Computed values

We ran DFT (r2SCAN) on Li₂CaAu₄ (space group No. 139) and found that its mass per unit volume is 10.77 g/cm3, its E_hull (compound itself excluded from the hull) is 4 meV/atom, its crystal binding energy relative to isolated atoms is 3.33 eV atom⁻¹ and its total density of states (TDOS) at EF is 0.26 per eV per atom. When sodium tetrafluoroferrate (NaFeF₄) (space group No. 2) is calculated with DFT-PBE, the mass per unit volume is 3.08 g/cm3, the E_hull (compound itself excluded from the hull) is 44 meV/atom and the crystal binding energy relative to isolated atoms is 4.14 eV atom⁻¹. Experimentally, NaFeF4 (NaNbO2F2 type, P21/c) has a density of 3.28 g/cm³ (single crystal, measured density). When Ca₂Pd₂Zn (space group No. 71) is calculated with DFT (r2SCAN), the mass per unit volume is 5.61 g/cm3, the E_hull (compound itself excluded from the hull) is -26 meV/atom, the crystal binding energy relative to isolated atoms is 3.47 eV atom⁻¹ and the total density of states (TDOS) at EF is 0.40 per eV per atom. When KLi₂AlF₆ (space group No. 12) is calculated with DFT-PBE, the mass per unit volume is 2.30 g/cm3, the E_hull (compound itself excluded from the hull) is 9 meV/atom and the crystal binding energy relative to isolated atoms is 4.65 eV atom⁻¹. We ran r2SCAN+U on Zn₄FeScO₇ (space group No. 156) and found that its mass per unit volume is 5.20 g/cm3 and its E_hull (compound itself excluded from the hull) is 20 meV/atom. We ran r2SCAN+rVV10 on YPaSe₄ (space group No. 13) and found that its mass per unit volume is 5.83 g/cm3, its E_hull (compound itself excluded from the hull) is 14 meV/atom and its crystal binding energy relative to isolated atoms is 5.44 eV atom⁻¹. We ran DFT (r2SCAN) on Lu₂Mn₃RuSi₄ (space group No. 12) and found that its mass per unit volume is 7.57 g/cm3, its E_hull (compound itself excluded from the hull) is 8 meV/atom, its crystal binding energy relative to isolated atoms is 5.01 eV atom⁻¹ and its total density of states (TDOS) at EF is 0.38 per eV per atom. When Ba₁₂Ho₇AlO₂₄ (space group No. 2) is calculated with hybrid DFT (HSE06), the mass per unit volume is 7.07 g/cm3 and the E_hull (compound itself excluded from the hull) is 36 meV/atom. When Ag3F8 (space group P21/c) is calculated with DFT (r2SCAN), the mass per unit volume is 5.29 g/cm3, the E_hull (compound itself excluded from the hull) is -5 meV/atom and the crystal binding energy relative to isolated atoms is 2.65 eV atom⁻¹. When KFeSiO₄ (space group No. 173) is calculated with DFT-PBE, the mass per unit volume is 2.78 g/cm3, the E_hull (compound itself excluded from the hull) is -12 meV/atom and the crystal binding energy relative to isolated atoms is 5.35 eV atom⁻¹. When CmTeCl (space group No. 129) is calculated with r2SCAN+rVV10, the mass per unit volume is 8.63 g/cm3, the E_hull (compound itself excluded from the hull) is -11 meV/atom and the crystal binding energy relative to isolated atoms is 4.70 eV atom⁻¹. We ran DFT-PBE on CsBaLuI₆ (space group No. 146) and found that its mass per unit volume is 4.06 g/cm3 and its crystal binding energy relative to isolated atoms is 3.15 eV atom⁻¹. When Ba₂PdO₃ (space group No. 71) is calculated with DFT-PBE, the mass per unit volume is 6.65 g/cm3, the E_hull (compound itself excluded from the hull) is -55 meV/atom, the crystal binding energy relative to isolated atoms is 4.78 eV atom⁻¹ and the total density of states (TDOS) at EF is 0.13 per eV per atom. We ran DFT (r2SCAN) on BaCaLaRuO₆ (space group No. 4) and found that its mass per unit volume is 5.55 g/cm3 and its crystal binding energy relative to isolated atoms is 5.73 eV atom⁻¹. We ran DFT-PBEsol on Li₄Ge₇O₁₆ (space group No. 166) and found that its mass per unit volume is 4.82 g/cm3. When monoclinic sodium nickel oxide is calculated with DFT-PBE, the mass per unit volume is 4.61 g/cm3, the E_hull (compound itself excluded from the hull) is 17 meV/atom and the crystal binding energy relative to isolated atoms is 4.14 eV atom⁻¹. In the lab, it shows a density of 4.72 g/cm³ (monoclinic low-temperature form). When NaVSi₂O₆ (space group No. 60) is calculated with r2SCAN+U, the mass per unit volume is 3.50 g/cm3 and the E_hull (compound itself excluded from the hull) is 13 meV/atom. When Au2BeAl (space group P21) is calculated with DFT-PBE, the mass per unit volume is 11.84 g/cm3, the E_hull (compound itself excluded from the hull) is 47 meV/atom, the crystal binding energy relative to isolated atoms is 3.54 eV atom⁻¹ and the total density of states (TDOS) at EF is 0.21 per eV per atom. We ran DFT (r2SCAN) on Cr₃OsO₆(OH)₂ (space group No. 12) and found that its mass per unit volume is 6.37 g/cm3, its E_hull (compound itself excluded from the hull) is 14 meV/atom and its crystal binding energy relative to isolated atoms is 5.09 eV atom⁻¹. We ran r2SCAN+rVV10 on RbTcF₅ (space group No. 123) and found that its mass per unit volume is 3.64 g/cm3, its E_hull (compound itself excluded from the hull) is 57 meV/atom and its crystal binding energy relative to isolated atoms is 4.39 eV atom⁻¹. When BiTeBrO₂(TeO₃) (space group No. 8) is calculated with r2SCAN+rVV10, the mass per unit volume is 6.24 g/cm3 and the crystal binding energy relative to isolated atoms is 3.71 eV atom⁻¹. When C15 TiFe₂ (space group No. 227) is calculated with DFT-PBE, the mass per unit volume is 6.89 g/cm3, the E_hull (compound itself excluded from the hull) is -19 meV/atom, the crystal binding energy relative to isolated atoms is 5.34 eV atom⁻¹ and the total density of states (TDOS) at EF is 1.02 per eV per atom. We ran r2SCAN+U+rVV10 on VTcBr₆ (space group No. 162) and found that its mass per unit volume is 4.64 g/cm3. When NaSbBr₆ (space group No. 146) is calculated with r2SCAN+rVV10, the mass per unit volume is 4.11 g/cm3, the E_hull (compound itself excluded from the hull) is -18 meV/atom and the crystal binding energy relative to isolated atoms is 2.40 eV atom⁻¹.